First-principles data

Q: What does WC give for Ba$_2$CuLiP$_2$ (11-20) (P-6m2, No. 187) (8.6 Å thick film)?
A: The electron affinity is 1.5 eV.

Q: What does DFT (r2SCAN) give for Cu$_2$HfS$_2$Se (C2/m, No. 12)?
A: The calculated smallest direct gap is 1.071 eV.

Q: What does DFT (r2SCAN) give for the (10-10) surface of Ba6IrPt (R-3) (11.0 Å film)?
A: The density of states within about 0.2 eV of the Fermi level is 0.797 states/eV per atom.

Q: What does DFT (r2SCAN) give for Zn$_{Pd}$ (4-fold site) in As$_4$FeLa$_2$Pd$_3$ (C222, No. 21) (1/9 substitution) (remark: not the ground state)?
A: The density of states within about 0.4 eV of the Fermi level is 0.491 states/eV per atom, the spin polarisation near the Fermi level is -32.34 % and the largest spin moment on one atom is 2.765 μB.

Q: What does HISS give for Cd$_2$MgS$_4$Zn (11-20) (R3m, No. 160) (8.0 Å thick film)?
A: The ionization potential is 7.1 eV.

Task: estimate the DFT (PBEsol) result for Er$_{Ba}$ (site 1 of 2) in Ba$_2$O$_5$W (Pnma, No. 62) (1/8 substitution).
Answer: lattice constant a 7.378 Å, lattice constant b 5.667 Å, lattice constant c 11.21 Å, mean distance from the doped site to its 10 nearest neighbours 2.757 Å and change in volume per atom -2.210 %

Q: What does optPBE-vdW give for Nb$_{Hf}$ in C$_2$HfN$_3$Ti$_4$ (I4mm, No. 107) (1/5 substitution)?
A: The density of states within about 0.4 eV of the Fermi level is 0.349 states/eV per atom.

Q: What does DFT (LDA) give for the (110) surface of MgHfZrAg (P4mm) (6.7 Å film) (remark: doubtful: it includes the strain energy of another functional's geometry)?
A: The surface energy is 1.7 J/m2.

Q: What does hybrid DFT (HSE06) give for Fe$_2$Hf$_3$Si$_4$ (010) (C2/m, No. 12) (5.8 Å thick film)?
A: The density of states within about 0.2 eV of the Fermi level is 0.276 states/eV per atom, the spin polarisation near the Fermi level is -4.21 % and the largest spin moment on one atom is 2.983 μB.

Q: What does HISS give for the (111) surface of Y6In2C (Fm-3m) (11.2 Å film)?
A: The calculated band gap is 0.0 eV.

Task: estimate the r2SCAN+rVV10 result for the (001) surface of LuNiAl2 (Cmcm) (16.9 Å film).
Answer: density of states within about 0.2 eV of the Fermi level 0.483 states/eV per atom

Q: What does DFT (PBEsol) give for KGdS2 (R-3m)?
A: The magnetic moment is 1.8 μB/atom.

Task: estimate the DFT (LDA) result for neutral V$_{S}$ (site 4 of 4) in MoS$_8$W$_2$Zr (Cm, No. 8) (24-site supercell) (remark: doubtful: the average over energy may be far from the value at the Fermi level itself, and can even change the other way).
Answer: density of states within about 0.4 eV of the Fermi level 0.276 states/eV per atom

Q: What does hybrid DFT (HSE06) give for In$_{Hg}$ in AgCuHgSe$_4$Si (I-4, No. 82) (1/4 substitution) (remark: doubtful)?
A: The net spin moment of the cell is 0.000 μB and the largest spin moment on one atom is 0.000 μB.

Q: What does DFT (r2SCAN) give for neutral V$_{S}$ (site 2 of 3) in HfS$_3$TeZr (P-3m1, No. 164) (36-site supercell)?
A: The density of states within about 0.4 eV of the Fermi level is 0.358 states/eV per atom.

Q: What does DFT (r2SCAN) give for Ni$_3$Rh (100) (I4/mmm, No. 139) (5.3 Å thick film) (remark: doubtful: it includes the strain energy of another functional's geometry)?
A: The surface energy is 2.5 J/m2.

Task: estimate the DD-r2SCANH result for neutral Ge$_{Si}$ in GeMg$_2$O$_8$Si$_2$ (C2/m, No. 12) (26-site supercell).
Answer: calculated widest gap near the Fermi level 6.794 eV and calculated gap between filled and empty levels 6.794 eV

Q: What does DFT (PBEsol) give for a neutral Ru-on-P antisite in CaRuFeP2 (I-4m2) (25-atom cell, from the pure elements)?
A: The formation energy is 3.8 eV.

Task: estimate the DFT (r2SCAN) result for Cr$_4$Mo (100) (I4/m, No. 87) (12.9 Å thick film).
Answer: work function 4.4 eV

Q: What does WC give for Cd$_{Hg}$ in Cu$_2$HgSSnTe$_3$ (Cm, No. 8) (1/4 substitution) (remark: doubtful: it includes the strain energy of another functional's geometry)?
A: The substitution energy is -0.4 eV.

Q: What does PBEsol+D3(BJ) give for a sheet of TeP2O6F2 (P-3) (2 layers)?
A: The calculated band gap is 4.0 eV.

Task: estimate the DFT (PBEsol) result for a neutral Ti-on-Si antisite in Ti3SiO8 (P2/m) (48-atom cell).
Answer: calculated widest gap near the Fermi level 1.638 eV and calculated gap between filled and empty levels 1.638 eV

Task: estimate the r2SCAN+rVV10 result for CuPt$_4$ (I4/m, No. 87).
Answer: formation energy -0.1 eV/atom

Q: What does SCAN+rVV10 give for the (101) surface of AgTaO3 (P4/mbm) (9.6 Å film)?
A: The ionization potential is 6.5 eV.